Calculated properties

Cl loss from adsorbed NiCl₂ to give NiCl* and Cl* on the Ni/Si termination of NiSi(111) after preadsorption of 2.6 H atoms nm⁻², simulation cell of 1.16 nm² in the surface plane by rev-vdW-DF2 (remark: this method missed its lab check on clean surfaces' barriers; the layer rearranges into a higher form than its reference, and a lower one may exist) → reverse activation energy relative to the separately adsorbed products 0.73 eV, Ea,app (from the gas-phase reactant) -3.47 eV, ΔΔE_TS (covered − clean, each vs. gas phase) 0.47 eV
HfO2 [Pca21], F on O's site next to a vacancy of O, charge 0, spin 1/2, on the O site with 3 Hf at a mean 2.10 Å and the O site with 4 Hf at a mean 2.18 Å, about C1 symmetry, nucleus: Hf with 7 O at 2.04 to 2.27 Å, 3.49 Å from the atom with the most spin by HSE (remark: the electron may be partly the host's own) → local spin population from Voronoi analysis 0.006 electrons, atomic d spin population ρd (PAW sphere) 0.006 electrons
reconstructed amorphous Si₃N₄ with NH₂ and NH, plus 0.9 HCl per nm², recoil ejection of Cl from the surface, Cl coordinated to 1 Si of the surface and sitting 0.42 Å below the top atom, one run after a 6.127 eV kick straight out along the normal, lateral cell area 1.16 nm², 0 K by r²SCAN molecular dynamics (remark: the fragment may still share charge with the slab where its flight was stopped; a learned potential made the glass) → ΔE_pot at 10.3 fs 1.03 eV, ΔE_pot at 19.3 fs 2.07 eV, ΔE_pot at 31.3 fs 3.06 eV, ΔE_pot at 44.8 fs 3.73 eV, ΔE_pot at 59.8 fs 4.13 eV
bare wurtzite ZnO(10-10), etch step Cl2(g) → Cl (on 1 O and 1 Zn) + Cl (on 2 Zn), with the surface's Zn-O formed, and Zn-O parted (Cl2 breaking its Cl-Cl bond), 1.34 nm² cell by r²SCAN+rVV10 → HOMO level of the slab before the etch step (E_vac = 0) -5.91 eV, E_LUMO (slab, before reaction, vs. vacuum) -4.68 eV, change in surface-normal dipole per cell at the TS vs. the pre-reaction surface (outward positive) -0.43 e Å
amorphous indium-gallium oxide (1:5 In:Ga), Ga atom (bonded to 4 O; 3.61 Å from the defect) at an O vacancy (charge 0; the missing O was bonded to 1 In and 2 Ga; nearest metals Ga at 1.3 Å, Ga at 1.8 Å, In at 2.4 Å, Ga at 3.3 Å and Ga at 3.6 Å) by HSE06 on r²SCAN geometries (remark: such values missed their lab check; a learned potential made the glass) → NQCC C_Q for Ga-71 23.3 MHz
S-adsorbed ZrN(100) (θ = 9.5 S/nm², initially adsorbate-free surface), reaction S(g) → S(surface), lateral cell area of 0.84 nm² by RPBE//r²SCAN+rVV10 (remark: not checked against measurements; a rebuilt layer, which a real surface needn't reach; the slab may be too thin) → mean energy of reaction for building up this coverage from zero -4.06 eV
tetragonal (P42/nmc) Hf0.25Zr0.75O2 with Ca on 6.25% of the cation sites and compensating vacancies on 3.12% of the O sites, stress-free, one quasi-random Zr23Hf7Ca2O62 cell by HSE06 on r²SCAN+rVV10 geometries (remark: the same calculation in r2SCAN+rVV10 missed its lab check; the tetragonal cell is distorted, and is tetragonal only on average) → relative energy with respect to the ferroelectric Pca2_1 phase -23.1 meV per formula unit
AlN [P63mc], S on N's site at the threading edge (a-type) dislocation, Burgers vector 1/3⟨11-20⟩, line along [0001], glide plane (1-100), core structure: 4 ring, one defect per 10.0 Å of line by HSE06 on r²SCAN geometries (remark: the same calculation in r2SCAN missed its lab check in Si; the clean core has a lower form, which was corrected for; the core shifts or is rebuilt, so it depends on the defects' spacing) → dislocation binding energy for a Fermi level 0.5 eV above the valence band maximum, positive if attractive 2.46 eV, dislocation binding energy for a Fermi level 3.72 eV above the valence band maximum, positive if attractive 2.84 eV
Ni(CH2CHCH2)2 adsorbed on Ni-terminated δ-Ni2Si(100) (axes b < a < c) precovered with 22.9 Ni per nm², simulation cell of 1.05 nm² in the surface plane by rev-vdW-DF2 (remark: close to its periodic image, so may depend on the cell's size; an adsorbed state may be short-lived) → nearest-neighbour distance from adsorbate Ni to surface Ni 2.37 Å, shortest C–Ni bond length between adsorbate and surface 1.95 Å, length of the longest C-C bond within the adsorbed species 1.47 Å, longest Ni-C bond length in the adsorbate 2.28 Å
SiH3SiH2 adsorbed on Mo(321) precovered with 1.8 acac per nm², 1.67 nm² cell, acac: acetylacetonate by r²SCAN+rVV10//rev-vdW-DF2 (remark: the same calculation in rev-vdW-DF2 missed its lab check on clean surfaces; an adsorbate has partly split; an adsorbed state may be short-lived; the layer has a lower arrangement that the search missed) → formation energy referenced to gas-phase SiH₄ and H₂ -2.68 eV
GaAs [F4̄3m, no. 216], Ni substituting for Ga at an undissociated screw dislocation, Burgers vector 1/2⟨110⟩, line along ⟨110⟩, core structure: glide set, reconstructed with a double period, one defect per 16.0 Å of line by HSE06 on r²SCAN geometries (remark: not checked against measurements) → ground-state charge of the core-segregated defect with EF at the middle of the band gap -1 e, lowest-formation-energy charge state in the bulk crystal, EF at midgap -1 e, Fermi level above the bulk VBM at which the defect at the core changes between charge states +1 and -1 0.41 eV, Fermi level above the bulk VBM at which the defect at the core changes between charge states -1 and -2 1.06 eV, (0/-1) transition level above the bulk valence band maximum for the defect in bulk material 0.11 eV, (-1/-2) transition level above the bulk valence band maximum for the defect in bulk material 1.26 eV
the reaction H2* → 2 H* on Al/Rh-terminated RhAl(110) precovered with 8.9 CH3 per nm², 1.01 nm² cell by harmonic transition-state theory on RPBE//rev-vdW-DF2 (remark: getting through the layer probably has a higher barrier) → log10(kf/s⁻¹) at 200 °C 6.1, log10(kf/s⁻¹) at 300 °C 6.8, log10(kf/s⁻¹) at 400 °C 7.2, common logarithm of the rate constant of the back reaction in s⁻¹ per site, at 300 °C and unit coverages 10.8, log10 of the reactive uptake coefficient at 300 °C, excluding site blocking by the layer -5.7
Q³ α-cristobalite SiO₂(101) surface (4.9 SiOH nm⁻²), band of the antisymmetric C-H stretch of CH3 bonded to N (the higher in wavenumber of 2 such; 10 modes per cell) at the reacting site after the step Al-O-H* + Hf(NMe2)4 → Al-O-Hf(NMe2)3* + HNMe2 (earlier: AlMe3 monomer binds at O-H and loses Me as CH4, then H2O replaces the grafted group's Me with OH, releasing CH4 (twice)), lateral cell size 1.6 nm² by r²SCAN+rVV10 (remark: not checked against measurements; the product may have lower forms) → infrared intensity I⊥ (per cell, field perpendicular to the surface plane) 110 km/mol
hydroxylated alpha-phase Al₂O₃ (0001) with 15.3 × 10¹⁴ bridging OH groups per cm², O atom (in C4FeO4; bonded to C; 2.7 Å above the adsorbate-free surface's top heavy atom; one of 2 alike) of the adsorbed product of the step Fe(CO)5 → Fe(CO)4* + CO, adsorbed at a surface density of 0.73 × 10¹⁴ per cm² by PBEsol ΔSCF on r²SCAN+rVV10 geometries (remark: not checked against measurements; the product may have lower forms; less sure, as electrons probably drifted into a level that the hole pulls down) → O 1s BE shift from the 5-atom average of O bonded to C in gas-phase Fe(CO)₅ -2.19 eV
cubic diamond (C), Feᵢ, in the q = +2 charge state by r²SCAN → Fe–C interatomic distance (3 closest C neighbours) 1.77 Å, radial force constant kr between Fe and each of its 3 nearest C neighbours 22.3 eV/Å², interatomic distance r(Fe–C) to the 4th closest C atom 1.78 Å, Fe–C stretching force constant for the 4th nearest C atom 19.0 eV/Å², d(Fe–C) for the 5th–7th nearest C atoms 1.90 Å, Fe–C stretching force constant for the 5th to 7th nearest C atoms 14.0 eV/Å²
diamond cubic Si [Fd-3m], Zn on Si's site next to interstitial Cr, charge -1, spin 5/2, about C3v symmetry, nucleus: Si with 3 Si at 2.34 to 2.38 Å, 1 Zn at 2.45 Å and 1 Cr at 2.68 Å, 2.68 Å from the atom with the most spin, mean of 3 alike by HSE (remark: rough, as it's sensitive to the k-mesh; the isotropic part lacks core polarization) → weakest principal silicon-29 hyperfine coupling 0.95 MHz, ²⁹Si principal hyperfine coupling constant (intermediate in magnitude) 5.24 MHz, ²⁹Si principal hyperfine coupling constant of largest magnitude 6.04 MHz